{"compound": "Y4AsS3", "space_group": "I4/mmm, tetragonal", "method": "PBEsol", "E_form [eV per atom]": -2.03}
{"compound": "Ti2PtN", "space_group": "R-3m, rhombohedral", "system": "in the Ti2RhN lattice", "method": "PBEsol", "remark": "doubtful", "ħω_p,c [eV]": 2.199}